## the reaction HfI2* → HfI* + I* on Hf/N-terminated HfN(100)
harmonic transition-state theory on r2SCAN+rVV10//rev-vdW-DF2 results
remark: the same calculation in rev-vdW-DF2 missed its lab check on barriers; the saddle has no imaginary mode on a rigid slab
log10 k_fwd (s⁻¹) at 200 °C: 5.0
log10 k_fwd (s⁻¹) at 300 °C: 6.3
log10 k_fwd (s⁻¹) at 400 °C: 7.3
common logarithm of the rate constant of the back reaction in s⁻¹ per site, at 300 °C and unit coverages: 10.7

## clean Pd(111), surface Pd atom (bonded to 9 Pd, and to Cl of the adsorbate; 0.1 Å above the adsorbate-free surface's top heavy atom; one of 6 alike) beside the adsorbed product of the step TiCl4 → TiCl3* + Cl*, adsorbate coverage of 0.95 per nm²
r2SCAN on r2SCAN+rVV10 geometries results
remark: the product may have lower forms
Bader atomic charge q(Pd) in the electronic ground state: 0.07 e
final-state Bader charge of Pd, including the core-hole charge: 0.25 e
range (max − min) of Pd 3d5/2 shifts over like atoms in the initial-state approximation: 0.16 eV

## NH2-decorated Ge dangling bond with three Ge back-bonds near the Al2O3/Ge(001) interface, 0.5 Å into the germanium from its lower (001) interface with Al2O3 (interface 2)
r2SCAN meta-GGA results
remark: one site in one model; shallow levels aren't counted; a lower structure may be missing; its depth differs with its charge
stable charge state throughout the Ge band gap: 0.00 e

## 4H-SiC (space group P63mc), B on C's site next to Si on C's site, 4H polytype, charge 0, spin 1/2, on the quasi-cubic site of C and the quasi-cubic site of C, about C1 symmetry, nucleus: Si with 2 C at 1.85 Å, 1 B at 1.92 Å and 1 Si at 2.19 Å, 1.92 Å from the atom with the most spin
r2SCAN on HSE06 geometries results
Voronoi spin population of the atom: 0.111 electrons

## HF-assisted hydrolysis of the Si–N bond in the silicon nitride cluster model Si(OH)3-NHSiH3 in aqueous solution, 3 extra explicit H2O, [etchant] = 1 M, associative pathway
PBE0-D3(BJ)/SMD//B3LYP-D4 results
remark: this method missed its lab check; another of the molecules may react from a side branch more easily; ωB97M-V's Si-N barriers are far below those from measured etch rates
activation free energy at 25 °C (largest rise from the reactants or any earlier minimum): 51.9 kJ/mol
log₁₀(k_TST/s⁻¹) per bond (25 °C, [etchant] = 1 M): 3.7

## Mn substituting for Ti at the (101) twin boundary in C54 TiSi2, substituting on the most compressed Ti site, one solute atom per 0.80 nm², with a the shortest axis and c the longest
r2SCAN meta-GGA results
remark: not checked against measurements
solute binding energy relative to a substitutional site in bulk TiSi2, negative if bound: -0.06 eV

## Mg on Mo's site in free-standing monolayer 2H-MoSe2
dielectric-dependent range-separated hybrid r2SCAN results
remark: such values missed their lab check
donor level (0/+) above E_v: 0.34 eV
donor level (0/+) below E_c: 2.10 eV
ε(+1/0) vs. vacuum: -5.65 eV
acceptor level (-/0) above E_v: 1.10 eV
acceptor level (-/0) below E_c: 1.33 eV
ε(0/-1) vs. vacuum: -4.88 eV

## amorphous Ga-Zn mixed oxide with a molar Ga-to-Zn ratio of 5:1, O atom (bonded to 3 Ga; 3.07 Å from the defect) at an O vacancy (charge 0; the missing O was bonded to 3 Ga; nearest metals Ga at 1.5 Å, Ga at 1.6 Å, Ga at 2.2 Å, Ga at 3.1 Å and Zn at 3.5 Å)
r2SCAN meta-GGA results
remark: such values missed their lab check; a learned potential made the glass
¹⁷O quadrupolar coupling constant C_Q: 4.91 MHz
quadrupole asymmetry parameter η: 0.05

## the reaction NH3* → NH2* + H* on Ir(111) precovered with 7.8 Cl per nm², 1.03 nm² cell
harmonic transition-state theory on rev-vdW-DF2 results
remark: this method missed its lab check on clean surfaces' barriers; the layer rearranges into a higher form than its reference, and a lower one may exist; the search may have missed a lower arrangement of the layer
log10 k_fwd (s⁻¹) at 200 °C: -5.9
log10 k_fwd (s⁻¹) at 300 °C: -2.5
log10 k_fwd (s⁻¹) at 400 °C: -0.1
common logarithm of the rate constant of the back reaction in s⁻¹ per site, at 300 °C and unit coverages: 9.5
log10 of the reactive sticking probability at 300 °C, assuming no blocking by the layer: -6.3

## GeSe2 in non-crystalline form, reaction Ge-Se + HBr → Ge-Br + H-Se of one molecule with one Ge-Se bond, single typical site: bond length 2.65 Å, Ge under attack with 3 Se neighbors, departing Se with 3 Ge neighbors and angles to the bond of 97° and 105°
transition-state theory on r2SCAN+rVV10 results
remark: not checked against measurements; a learned potential made the glass; may be several orders of magnitude too high; the attacked bond doesn't fully break; no tunnelling or back reaction
lg k at 25 °C (rate constant k in s⁻¹, reactant molecule already beside the bond): -3.7
log10(r/s⁻¹) for the per-bond rate r at 25 °C and an equilibrium gas pressure of 1 bar: -12.8

## amorphous InGaZnO4 of low density (4.75 g/cm³), O atom (bonded to 2 In and 1 Ga; to 1 In, 1 Ga and 2 Zn without the defect; 1.73 Å from the defect) at an O vacancy (charge +2; the missing O was bonded to 3 In and 1 Ga; nearest metals In at 2.0 Å, In at 2.2 Å, Ga at 2.4 Å, In at 2.8 Å and Zn at 3.6 Å)
HSE06 on r2SCAN geometries results
remark: such values missed their lab check; a learned potential made the glass; includes a lasting rearrangement of the glass
¹⁷O quadrupolar coupling constant C_Q: 4.93 MHz

## MoO2F2 + TiCl4 → MoO2ClF + TiCl3F ligand-exchange transition state in the gas phase, elementary reaction 2 of 2 in the spin-singlet route
ωB97X-D3(BJ) results
Ti-F bond distance (bond that forms during the reaction): 1.96 angstrom
Ti–F Mayer BO (bond made in the reaction): 0.43